Simulation summary

Q: What does DFT (r2SCAN) give for O_i near the a-Al2O3/a-InGaZn4O7 interface (5.4 Å from interface 2 in a-Al2O3, bonded to 1 O for q = +2 and to 4 Al for q = -2) (remark: one site in one model; one charge is only metastable; the glass itself may hold the carrier; the defect moves or rebonds away from this site; the same calculation in HSE06 missed its lab check)?
A: The transition level above valence band of amorphous InGaZn4O7 (+1/0) is -0.05 eV.

Task: estimate the hybrid DFT (HSE06) result for O vacancy with added N near the amorphous HfO2/amorphous InGaZn4O7 interface (d_int = 1.0 Å (in a-HfO2, from interface #1)) (remark: one site in one model; a nearby site is lower; a lower state of another sort isn't counted; includes a wider rearrangement of the stack; this method missed its lab check).
Answer: transition level above valence band of amorphous InGaZn4O7 (+3/+2) 1.33 eV